Crystal; Symmetry; Theory; Result
Zr3N4; Pnma; DFT-r2SCAN; optical dielectric constant calculated with r2SCAN 9.64
Ca₃InN₃; P6₃/m, #176; r2SCAN, of the electrons alone, at long wavelengths; "optical anisotropy Δn 0.351; index of refraction 2.580"